trigonal Mo3PtS7Te (P3m1)
functional: r2SCAN+rVV10
density of states within about 0.4 eV of the Fermi energy: 0.244 states/eV per atom

trigonal ordered Hf0.5Zr0.25Ti0.25N (P3m1)
functional: WC
calculated energy band gap: 0.00 eV

triclinic NiC2N2S2 (P-1)
functional: MN15
magnetization M: 0.00 Bohr magnetons per atom

SnBr2I2 (C2/c), at 1.5 GPa
functional: r2SCAN+D3(BJ)
softest optical mode frequency at q = 0 (negative if unstable): 25.38 1/cm

MgZnCd2Te4 (Cm)
functional: revPBE0
Hill-averaged shear modulus GH: 16.00 GPa
Young's modulus E in the Hill approximation: 42.16 GPa
largest normal-mode wavenumber at the simulation cell's Brillouin-zone center: 253.0 1/cm
ΔH_mix relative to MgCdTe2 (Cm) and ZnCdTe2 (Cm): 4.019 meV/atom
VRH Poisson's ratio: 0.317
aggregate compressional wave velocity VP: 3.442 km s⁻¹

CaMg5Sb4 (P-3m1), on the lattice of CaMg5As4
functional: r2SCAN
average nearest-neighbor distance ⟨dNN⟩: 2.727 Å
average distance from the Sb site to its 7 nearest neighbors: 2.804 Å

Mo4Pt3Ir (Cmm2)
functional: PBEsol
bulk modulus: 315 GPa

rhombohedral ordered Cd0.25Zn0.75Se0.5Te0.5 (R3m), +1.5% [11-20] uniaxial strain
functional: Stillinger-Weber (force field)
softest optical mode frequency at q = 0 (negative if unstable): 44.13 1/cm

rhombohedral Rb3CrO3F3 (R3)
functional: HISS
softest optical mode frequency at q = 0 (negative if unstable): 62.28 1/cm

tetragonal NbCoNiSi2 (I-4m2)
functional: PBEsol
C13: 154.0 GPa
C33: 367.5 GPa
C44: 99.07 GPa
highest spin magnetic moment among all atomic sites: 0.153 Bohr magnetons
VRH Poisson's ratio: 0.298
aggregate compressional wave velocity VP: 7.029 km s⁻¹

monoclinic Ge2Zn3O5 (Cm)
functional: evGW@r2SCAN
calculated lowest direct bandgap: 4.101 eV

orthorhombic ordered Hf0.5Zr0.5Ni2B2 (Cmmm), +1.2% [001]/[010] shear strain
functional: PBEsol
softest optical mode frequency at q = 0 (negative if unstable): 147.0 1/cm